* clean RuAl(110) surface, F atom (bonded to 2 Al of the surface) of reacted SF6 (split into F3S (on Ru), 2 × F (on Al and Ru) and F (on Al)), at a coverage of 1.00/nm²: RPBE ΔSCF on r²SCAN+rVV10 geometries (remark: its lab check passed, but had no case like this; other products may be lower) F 1s core-electron binding energy (CEBE) from E_F on a scale anchored to one measured line 684.70 eV
* Ir(111), with a quarter layer of O in fcc hollows (2×2), F atom (in CF; bonded to C) of reacted CF2 (split into CF (on Ir and O) and F (on Ir)), coverage 0.98 per nm²: PBEsol ΔSCF on r²SCAN+rVV10 geometries (remark: its lab check passed, but had no case like this; other products may be lower) F 1s core-electron binding energy (CEBE) from E_F on a scale anchored to one measured line 686.08 eV
* silanol-terminated SiO2 (α-cristobalite, (101) face) with 4.9 single ≡Si–OH sites per nm², F atom (in F2Si; bonded to Si; one of 2 alike) of reacted SiF2 (turned into F2HOSi (with OH from the slab, on Si)), at a coverage of 0.61/nm²: HSE06 ΔSCF on r²SCAN+rVV10 geometries (remark: its lab check passed, but had no case like this; other products may be lower) binding energy E_b of the fluorine 1s level with respect to the vacuum level of the surface without adsorbates (calibrated to one measured line) 692.38 eV
* a-Al2O3-coated a-InGaZnO4, added F atom (bonded to 2 Al at 1.76 to 1.98 Å with an angle of 113°; 4.2 Å into the amorphous Al2O3 from the interface) at an O vacancy with added 2 F (charge 0; 5.6 Å into the amorphous Al2O3 from the interface) in a stack: r²SCAN ΔSCF on HSE06 geometries (remark: atoms' shifts narrowly missed their lab check; one small model of the interface) F 1s core level to amorphous InGaZnO4 VBM energy separation (calibrated to one measured peak) 684.10 eV
* β-Si3N4(0001) (6.0 NH2/nm², 6.0 NH/nm²), F atom (in F5W; bonded to W; F-W 1.90 Å; one of 4 alike) of the adsorbed product of the step N-H* + WF6 → N-WF5* + HF, at a coverage of 0.67/nm²: r²SCAN ΔSCF on r²SCAN+rVV10 geometries (remark: its lab check passed, but had no case like this; the product may have lower forms) binding energy E_b of the fluorine 1s level with respect to the vacuum level of the surface without adsorbates (calibrated to one measured line) 688.39 eV
* fluorinated wurtzite ZnO(10-10), with 11.9 F per nm², surface F atom (bonded to 2 Zn; level with the surface's top heavy atom; one of 4 alike): r²SCAN ΔSCF on r²SCAN+rVV10 geometries (remark: its lab check passed, but had no case like this; the surface is metastable, as it has a lower form) F 1s BE (vs. E_vac, one-point calibration to experiment) 690.70 eV
* Si(100)-(2×1), with one F on each dimer atom, surface F atom (bonded to Si, and to Al of the adsorbate; level with the adsorbate-free surface's top heavy atom) beside reacted AlMe3 (split into C2H6AlF (with F from the slab, on F) and CH3 (on Si)), coverage 0.85 per nm²: PBEsol ΔSCF on r²SCAN+rVV10 geometries (remark: its lab check passed, but had no case like this; other products may be lower) binding energy E_b of the fluorine 1s level with respect to the vacuum level of the surface without adsorbates (calibrated to one measured line) 692.78 eV
* fluorinated m-HfO2(-111) at a coverage of 18.3 F atoms nm⁻², surface F atom (bonded to Hf; 0.5 Å below the adsorbate-free surface's top heavy atom) beside intact adsorbed HCOOH, at a coverage of 0.76/nm²: r²SCAN ΔSCF on r²SCAN+rVV10 geometries (remark: its lab check passed, but had no case like this; the surface is metastable, as it has a lower form; a bond of the surface opens) binding energy E_b of the fluorine 1s level with respect to the vacuum level of the surface without adsorbates (calibrated to one measured line) 691.15 eV